crystal & space group & theory & states at the Fermi level [per eV per atom] \\
\hline
Pd$_2$CuAu & No. 123 & r2SCAN meta-GGA & 0.57 \\